formula, case, theory, remark, energy barrier for the back reaction [eV]
"Si(111), with one H on each top Si atom", "etch step H(g) → H (on the site's own Si), with the surface's Si-Si (the named bond) parted, which frees SiH2(OH)2 (the first reaction of H• near the Si-Si back bond of (*Si)SiH(OH)2), 1.15 nm² cell", rev-vdW-DF2//r2SCAN+rVV10, r2SCAN+rVV10 missed its lab check on barriers; another bond may react more easily; its electronic state is in doubt; semilocal DFT tends to lower or remove radicals' barriers, 1.34